Simulation summary

crystal & system & theory & average Bader charge of Er [e] & average Bader charge of Zr [e] & average Bader charge of O [e] \\
\hline
erbium-doped ZrO$_2$, monoclinic P21/c polymorph, 6.25% cation-site substitution, 1.56% of O sites vacant as compensation & film constrained in plane to the (111) net of the polar phase, biaxially strained by +2%, own lowest-energy orientation, alloy modeled by one Zr$_{30}$Er$_2$O$_{63}$ SQS & r²SCAN+rVV10 & 2.20 & 2.67 & -1.34 \\